Computed values

According to PBEsol, the gold indium telluride AuInTe2 [P1, #1] ((001) in-plane biaxial strain of -1.6%) has a lowest optical-branch frequency at the BZ center (negative for an imaginary mode) of 19.09 cm^-1.

According to r2SCAN, Sc3In2Al intermetallic [P4/mmm, #123] has a volume of 21.3 Å³ per atom.